Computed values

baddeleyite (ZrO2), Cl–F complex (Cl_{O}–F_{O}), charge -1, spin 1/2, on the O site with 3 Zr at a mean 2.09 Å and the O site with 3 Zr at a mean 2.09 Å, about C1 symmetry, nucleus: Zr with 7 O at 2.06 to 2.26 Å, 3.19 Å from the atom with the most spin
functional: DD-PBE0 on HSE06 geometries
remark: hardly checked against measurements for such a metal; this charge is never the stable one; the orbital term is left out, and may be large; the isotropic part lacks core polarization
⁹¹Zr anisotropic hyperfine coupling constant b (A∥ = a + 2b): -5.88 MHz

ordered Hf0.5Zr0.5O2 (space group #7), Al–Ti complex (Al_{Zr}–Ti_{Hf}), polar orthorhombic phase, Hf and Zr in alternate (001) planes, charge 0, spin 1/2, about C1 symmetry, nucleus: Zr with 7 O at 2.03 to 2.46 Å, 2.46 Å from the atom with the most spin
functional: r2SCAN on HSE06 geometries
remark: a lower, rearranged state exists; the isotropic part lacks core polarization; in a test radical the isotropic part was over 25% off the all-electron value
⁹¹Zr anisotropic hyperfine coupling constant b (A∥ = a + 2b): -0.23 MHz